Computed values

When C6H7NS in Pc is calculated with r²SCAN+rVV10 shifted to the HSE06 gap, the refractive index extrapolated to infinite wavelength is 1.88, the ε_∞ is 3.53, the n(589 nm) is 1.94, the static electronic birefringence is 0.385, the Δn(589 nm) is 0.456 and the Abbe number (ν_d) is 18. We ran r2SCAN on TiSbS2 in R-3m and found that its 450 nm reflectance is 48 %, its 550 nm reflectance is 52 %, its 633 nm reflectance is 52 % and its 650 nm reflectance is 52 %. We ran r2SCAN on NaAc(CO3)2 in Pmc21 and found that its slope of E_g versus pressure is 58.5 meV/GPa, its calculated volumetric deformation potential of the energy gap is -4.06 eV, its calculated volume deformation potential of the minimum direct band gap is -4.37 eV and its bulk modulus B is 69.5 GPa. When Sc6MgNi5 in Cmmm is calculated with r2SCAN, the plasma energy is 4.43 eV, the square root of the mean-square Fermi velocity is 4.35 ×10⁵ m/s, the resistivity–mean free path product (ρλ) is 11.3 ×10⁻¹⁶ Ω m², the lowest Drude plasma frequency is 4.33 eV, the Drude plasma energy (maximum over directions) is 4.58 eV and the best-axis ρλ is 10.9 ×10⁻¹⁶ Ω m². When Pd8Al2Sn in Immm is calculated with r2SCAN, the average Bader volume of Pd is 17.7 Å³, the average Bader volume of Al is 6.4 Å³ and the average Bader volume of Sn is 15.2 Å³. We ran r²SCAN+rVV10 on Ca2PbBr6 in C2/m and found that its electron effective mass along the b axis is 0.37 mₑ, its effective mass of electrons at an angle of 5° to the crystallographic c axis is 2.6 mₑ and its electron effective mass at 5° from the normal to the bc plane is 19 mₑ. We ran r²SCAN with spin–orbit coupling on CdAsBr in P21/m and found that its r²SCAN bandgap including SOC is 0.45 eV. When TaVB4 in Immm is calculated with r2SCAN, the Fermi-level density of states g(E_F) in the presence of SOC is 0.25 per eV per atom and the SOC-corrected cohesive energy is 6.87 eV atom⁻¹. We ran r²SCAN+rVV10 on C16H14N2O3 in P-1 and found that its NN H–N separation is 1.03 Å, its NN C–H separation is 1.08 Å, its NN C–O separation is 1.21 Å, its NN C–N separation is 1.36 Å and its shortest C–C bond length is 1.38 Å. We ran r2SCAN on Sr4Pd3Sn in Pmm2 and found that its average Bader volume of Sr is 22.0 Å³, its average Bader volume of Pd is 36.3 Å³ and its average Bader volume of Sn is 40.4 Å³. We ran r2SCAN on La8IrPt2 in C2/m and found that its worst-axis ρ_0λ is 31.2 ×10⁻¹⁶ Ω m² and its current spin polarization is 10 %. When Zr6RuPd in I4/mmm is calculated with r2SCAN, the NN Zr–Pd separation is 2.85 Å, the NN Zr–Ru separation is 2.85 Å and the shortest Zr–Zr bond length is 3.13 Å. When Ti2Pt2GaAl in P-6m2 is calculated with r2SCAN, the Ti 3d contribution to N(E_F) in states per eV per Ti atom is 0.77, the Pt 5d contribution to N(E_F) in states per eV per Pt atom is 0.18, the Ga 4s contribution to N(E_F) in states per eV per Ga atom is 0.015, the Ga 4p contribution to N(E_F) in states per eV per Ga atom is 0.21 and the Al 3p contribution to N(E_F) in states per eV per Al atom is 0.18. When SrCa3Pb2Te6 in C2/m is calculated with r²SCAN+rVV10, the electron occupation of the 6s subshell per lead atom is 2.0, the occupied Pb 6s band center relative to the valence band maximum is -7.12 eV, the electron occupation of the 6p subshell per lead atom is 1.7, the electron occupation of the 5s subshell per tellurium atom is 1.8, the occupied Te 5s band center relative to the valence band maximum is -10.11 eV and the electron occupation of the 5p subshell per tellurium atom is 5.1. We ran r²SCAN+rVV10 on Sr4LaY3Te8 in R-3m and found that its worst-axis ρ_0λ is 32.9 ×10⁻¹⁶ Ω m². We ran r2SCAN on Sr2PtSn6 in P-3m1 and found that its Fermi-level density of states g(E_F) in the presence of SOC is 0.42 per eV per atom. We ran r²SCAN+rVV10 on C6H16Cl2N4O10 in P21/c and found that its m_e* is 5.00 mₑ. When MgAlSi in P4/nmm is calculated with r2SCAN, the σ_abs/V for a small spherical nanoparticle in water at λ = 400–700 nm is 10 μm²/μm³ and the σ_abs/V for a small spherical nanoparticle in water at λ = 700–1350 nm is 3.8 μm²/μm³. When Ca7H12At2 in P-6 is calculated with r2SCAN, the formation energy is -0.74 eV atom⁻¹. When TiCoSi in P-62m is calculated with r2SCAN, the NN Co–Si separation is 2.33 Å and the NN Ti–Si separation is 2.56 Å. We ran r2SCAN on VMn4Co10Si5 in R-3m and found that its incompressibility is 234 GPa. When ThPaV2O8 in I-4 is calculated with r²SCAN+U, the magnetic moment is 0.25 μB/atom. When VCrPt3 in C2/c is calculated with r2SCAN, the Cr NQCC (absolute value) is 3.51 MHz and the highest Cr NQR frequency is 1.92 MHz. When Ba3ZnIrO6 in C2/c is calculated with r2SCAN, the electron occupation of the 2p subshell per oxygen atom is 5.1 and the occupied O 2p band center relative to the valence band maximum is -3.53 eV. When ZrSbH in P-6m2 is calculated with r2SCAN, the solar absorptance at zero transmittance is 50 %, the VLT (10 nm film) is 26 %, the width of the energy range where the principal components of Re ε differ in sign is 0.00 eV and the absorptive part ε_2 of the interband dielectric function averaged from 800 to 2500 nm is 14. When KCu(SO4)2 in C2/m is calculated with r²SCAN with spin–orbit coupling, the valence-band spin splitting is 0.00 meV, the coefficient α of the SOC-induced valence-band spin splitting is 0.00 eV Å, the spin splitting of the conduction band is 0.00 meV and the conduction-band spin-splitting coefficient α is 0.00 eV Å. We ran r2SCAN on Sc2Mg3Au2Zn in P-4m2 and found that its σ_abs/V for a small spherical nanoparticle in water at λ = 400–700 nm is 21 μm²/μm³ and its σ_abs/V for a small spherical nanoparticle in water at λ = 700–1350 nm is 5.8 μm²/μm³. We ran r²SCAN+U on CsHg2UI6 in R-3 and found that its I NQCC (absolute value) is 323 MHz and its highest I NQR frequency is 97.0 MHz. We ran r²SCAN+rVV10 on AlSe2 in C2/m and found that its slope of E_g versus pressure is -21.9 meV/GPa, its calculated volumetric deformation potential of the energy gap is 0.46 eV, its calculated volume deformation potential of the minimum direct band gap is 0.06 eV and its bulk modulus B is 20.9 GPa. We ran r²SCAN+U on ZnMnTeO6 in P-31c and found that its incompressibility is 151 GPa. We ran r2SCAN on SrCaPtGa in Amm2 and found that its elastic constant C44 is 23.9 GPa, its elastic constant C55 is 20.0 GPa and its elastic constant C66 is 18.6 GPa. We ran r2SCAN on Ca2MnPd9 in P4/mmm and found that its formation energy is -0.46 eV atom⁻¹.